First-principles data

Task: estimate the rev-vdW-DF2 result for Pd₄Cu₂InGa (I4/mmm).
Answer: theoretical E_gap 0.00 eV

Q: What does HSE06 give for ZrTi₃O₈ (Pm) (+1.2% uniaxial strain along [010])?
A: The theoretical E_gap is 4.12 eV.

Measurements on unstrained SiC (33R, R3m) find a band gap of 3.0 eV (4.2 K).
Task: estimate the HSE06 result for 33R-SiC (+2.4% biaxial strain in the (10-10) plane, other dimensions held).
Answer: theoretical E_gap 2.67 eV

Task: estimate the DSH result for CH₃N₃O₂Se (P1̄) (at 2 GPa).
Answer: theoretical E_gap 6.89 eV

Q: What does PBEsol give for Nb2CoNi2Si4 (P3m1)?
A: The theoretical E_gap is 0.00 eV.

Q: What does HSE06+D3 give for C7H6FN3O4S2 (P1) (-1.2% biaxial strain in the (001) plane)?
A: The theoretical E_gap is 4.61 eV.

Q: What does LDA give for Mo₂CuCo₅ (Amm2)?
A: The theoretical E_gap is 0.00 eV.

Task: estimate the r2SCAN result for Ba₆NiMn (P3̄1c) (remark: not the ground state).
Answer: theoretical E_gap 0.00 eV

Q: What does r2SCANh give for MgPbSnTe₃ (P3m1) (+1.5% uniaxial strain along [0001])?
A: The theoretical E_gap is 0.48 eV.

In the lab, MgSe (zinc blende, F-43m) shows a band gap of 4.05 eV (300 K).
Q: What does HSE06@PBE give for wurtzite MgSe (P63mc)?
A: The theoretical E_gap is 3.56 eV.

Q: What does MS2 give for Cd₃SnS₃Se (P4/mmm)?
A: The theoretical E_gap is 0.00 eV.

In the lab, CdS (wurtzite, P63mc) at ambient pressure shows a band gap of 2.42 eV (at Γ).
Q: What does LDA give for CdS (R3m) (at 6 GPa)?
A: The theoretical E_gap is 1.06 eV.